DFT results

Calculations on the reaction Si-CH3 + H2S → Si-SH + CH4 of one molecule with one Si-CH3 bond in organosilicate glass (SiCOH) with one methyl group to each Si (modelled as Si22C22O33H66) (at one 1.85 Å bond picked for a low transition state, with the attacked Si bonded to 2 O and 2 C, and the leaving C to 3 H and 1 Si at angles of 111°, 111° and 113° to the bond) with transition-state theory on r2SCAN+rVV10 (remark: not checked against measurements; the glass is a bond-switching model; no tunnelling or back reaction) yield a log10 of the prefactor in s⁻¹ (including the zero-point term, 25 °C) of 12.6, a log10 of the rate constant in s⁻¹ (once the molecule is beside the bond, 400 °C) of -4.2, a log10 of the rate per bond in s⁻¹ (in equilibrium with the gas at 1 bar, 400 °C) of -8.9, a log10 of the prefactor in s⁻¹ (including the zero-point term, 400 °C) of 12.1, a log10 of the rate constant in s⁻¹ (once the molecule is beside the bond, 900 °C) of 2.6 and a log10 of the rate per bond in s⁻¹ (in equilibrium with the gas at 1 bar, 900 °C) of -2.7.

With transition-state theory on r2SCAN+rVV10, we obtain for the reaction Si-CH3 + H2S → Si-SH + CH4 of one molecule with one Si-CH3 bond in Si30C10O55H30 model of organosilicate glass (SiCOH) with a methyl-to-silicon ratio of 1:3 (at one 1.83 Å bond picked as typical, with the attacked Si bonded to 3 O and 1 C, and the leaving C to 3 H and 1 Si at angles of 110°, 111° and 112° to the bond) (remark: not checked against measurements; the glass is a bond-switching model; no tunnelling or back reaction) a log10 of the prefactor in s⁻¹ (including the zero-point term, 25 °C) of 11.6, a log10 of the rate constant in s⁻¹ (once the molecule is beside the bond, 400 °C) of -9.2, a log10 of the rate per bond in s⁻¹ (in equilibrium with the gas at 1 bar, 400 °C) of -12.5, a log10 of the prefactor in s⁻¹ (including the zero-point term, 400 °C) of 11.2, a log10 of the rate constant in s⁻¹ (once the molecule is beside the bond, 900 °C) of -0.7 and a log10 of the rate per bond in s⁻¹ (in equilibrium with the gas at 1 bar, 900 °C) of -4.9.

Calculations on the reaction Si-C + HCl → Si-Cl + H-C of one molecule with one Si-C bond in hydrogenated amorphous SiC with 42 atomic percent hydrogen (simulated as Si40C44H60) (at one 1.9 Å bond picked for a low transition state, with the attacked Si bonded to 4 C, and the leaving C to 4 Si at angles of 84°, 104° and 136° to the bond) with transition-state theory on r2SCAN+rVV10 (remark: not checked against measurements; the glass is a bond-switching model; the highest of 2 saddles; rough, as the saddle's unstable mode wasn't resolved; no tunnelling or back reaction) yield a log10 of the prefactor in s⁻¹ (including the zero-point term, 900 °C) of 12.2.

Calculations on the reaction Si-O + CH3OH → Si-OCH3 + H-O of one molecule with one Si-O bond in amorphous SiOCN containing 11 atomic percent hydrogen (modeled as Si40O40N18C10H14) (at one 1.68 Å bond picked for a low product, with the attacked Si bonded to 2 O, 1 N and 1 C, and the leaving O to 2 Si at an angle of 153° to the bond) with transition-state theory on r2SCAN+rVV10 (remark: not checked against measurements; the glass is a bond-switching model; no tunnelling or back reaction) yield a log10 of the prefactor in s⁻¹ (including the zero-point term, 900 °C) of 11.6.